Calculated properties

amorphous InGaZnO4, In atom (bonded to 5 O; to 6 O without the defect; 3.50 Å from the defect) at an O vacancy holding one H (charge -1; as H on metal; the missing O was bonded to 1 In, 2 Ga and 1 Zn; nearest metals Ga at 2.0 Å, Zn at 2.0 Å, Ga at 2.2 Å, In at 2.4 Å and Zn at 3.3 Å); LAK on r2SCAN geometries (remark: such values missed their lab check, which had only other elements; a learned potential made the glass; it may ionize in a larger cell; metals trap two of the electrons, and in HSE06 such forms are almost never as stable as charge +1); quadrupole coupling constant C_Q of ¹¹⁵In -216 MHz